Simulation summary

crystal & symmetry & method & result \\
\hline
AuSn & Pnma & DFT-r2SCAN & electric field gradient Vzz at Sn -7.07 ×10²¹ V/m²; asymmetry parameter of the electric field gradient at Sn 0.78 \\
Mg2RhY & Cmcm & DFT-r2SCAN & L* value 79; a* value 0.00; colour coordinate b* 3; CIELAB chroma C* 3 \\
AtCl5Zr2 & Amm2 & r2SCAN+rVV10 & mean net atomic charge of Zr from Bader analysis 1.92 e; mean net atomic charge of At from Bader analysis -0.45 e; mean net atomic charge of Cl from Bader analysis -0.68 e \\
KC2N3 (potassium dicyanamide) & P21/c & DFT-r2SCAN & mean K Bader volume 20.6 Å³; mean C Bader volume 6.2 Å³; mean N Bader volume 18.2 Å³ \\
rock-salt europium sulfide & - & r2SCAN+rVV10 & absorption cross section per particle volume (C_abs/V) for a small sphere immersed in water, 400 to 700 nm 9.4 μm²/μm³; absorption cross section per particle volume (C_abs/V) for a small sphere immersed in water, 700 to 1350 nm 13 μm²/μm³ \\
Mg3Pt12Y & P4/mmm & DFT-r2SCAN & bare Drude plasma energy 4.89 eV; minimum unscreened ħω_p over polarizations 4.18 eV; solar absorptance of an opaque sample 34 %; visible light transmission (VLT) through a 10 nm film 14 %; spectral width of the hyperbolic regime 0.00 eV; absorptive part ε2 of the interband dielectric function averaged from 800 to 2500 nm 35 \\
Ag2Ba3Sr4 & C2/m & DFT-r2SCAN & closest Ag–Ag contact distance 2.87 angstrom; distance between the nearest strontium and silver atoms 3.27 angstrom; distance between the nearest barium and silver atoms 3.77 angstrom; distance between the nearest barium and strontium atoms 4.26 angstrom \\
In5Y3 & Cmcm & DFT-r2SCAN & closest In–In contact distance 3.00 angstrom; distance between the nearest yttrium and indium atoms 3.09 angstrom \\
La5Mo4O16 & P1 & r2SCAN+U & CBM effective mass 14.00 m0 \\
HfMg4N8Nb3 & R-3m & DFT-r2SCAN & L* value 49; a* value -5; colour coordinate b* -23; CIELAB chroma C* 24 \\
C15H10N4O2 & P-1 & r2SCAN+rVV10 & ΔEf -0.1 eV/atom \\
Ca2O6PuZn & P21/c & r2SCAN+U & mean net atomic charge of Ca from Bader analysis 1.61 e; mean net atomic charge of Zn from Bader analysis 1.40 e; mean net atomic charge of Pu from Bader analysis 2.60 e; mean net atomic charge of O from Bader analysis -1.20 e \\
NbTa4V & C2/m & DFT-r2SCAN & product of resistivity and electron mean free path along the least favourable axis 12.3 ×10⁻¹⁶ Ω m² \\
BaHo2ZnO5 & Pnma & DFT-r2SCAN & number of electrons in occupied 2p states per O atom 5.1; centroid of the occupied O 2p PDOS (E_VBM = 0) -2.13 eV \\
Mo6Ta5Zr & Immm & DFT-r2SCAN & shear modulus 62.5 GPa; tensile modulus 171 GPa; Poisson coefficient 0.37; ρ_calc 12.9 g/cm3; bulk modulus under hydrostatic loading 222 GPa; Ranganathan–Ostoja-Starzewski anisotropy index 0.60 \\
Se3V & P21/m & r2SCAN+rVV10 & ΔEf -0.6 eV/atom \\